Within r²SCAN+rVV10, Tl₃Si₂₆ in R3m (remark: with most of the surface rearranged) is found to have a mean surface energy of the equilibrium shape of 0.74 J/m², a share of the equilibrium shape on its main form of face of 66 % and a flatness of the equilibrium shape of 3.75.

NaIrS2 in P-3m1 was studied in r2SCAN, where its energy of formation equals -0.86 eV/atom.

Li3Ti3Ta5Ir8Si8 in Pmm2 was studied in an optimally tuned hybrid (PBE-based), where its tuned share of exact exchange at short range equals 9.1 % and its spread of the Wannier function that it's tuned on equals 2.57 Å².

SbI₃Br₂Cl₆ in P1̄ was studied in r2SCAN, where its electronic permittivity by r2SCAN equals 4.16.

Within r2SCAN, Li₁₄Zn₁₂N₁₃ in P1 is found to have an energy of formation of -0.39 eV/atom.

Within r2SCAN, the CaAl₂SiN₄ (101̄0) surface in P3₁21 is found to have a surface energy of 2.31 J/m2.

Within r2SCAN, Hf4Sn2N3 in Cmcm is found to have a calculated band gap of 0.00 eV.

Within r2SCAN, the Ti₃AlGeSi₄ (118) surface in I4₁/amd is found to have a work function of 4.27 eV.